DFT results

Q: What does RPBE//r2SCAN+rVV10 give for the etch step Cl2(g) → Cl (on 1 O) + Cl (on 3 Y) (Cl2 breaking its Cl-Cl bond) on pristine bixbyite Y$_{2}$O$_{3}$(111) (1.94 nm² slab model) (remark: not checked against measurements)?
A: The energy of the same dissociation (from the separated reactants to its lowest product found, which may be bonded otherwise than in the equation) is -1.77 eV.

Task: estimate the HSE06-D3(BJ)//r2SCAN+rVV10 result for the etch step *PH + HCl(g) → Cl (on 1 In) + *PH-H (HCl splitting its H-Cl bond; once the site has reacted with 1 HCl) on adsorbate-free InP(110) (1.47 nm² slab model) (remark: not checked against measurements; other bonds change too).
Answer: energy of the same dissociation (from the separated reactants to its lowest product found, which may be bonded otherwise than in the equation) -0.64 eV

Q: What does RPBE//r2SCAN+rVV10 give for the etch step *TiF2 + HF(g) → *TiF2-F + H (on 1 F) (HF splitting its H-F bond; once the site has reacted with 2 HF) on bare anatase TiO$_{2}$(001) (A = 1.28 nm² per surface cell) (remark: not checked against measurements; an adsorbed atom ends beneath the surface; other bonds change too; the surface is metastable, as it has a lower form)?
A: The energy of the same dissociation (from the separated reactants to its lowest product found, which may be bonded otherwise than in the equation) is -0.12 eV.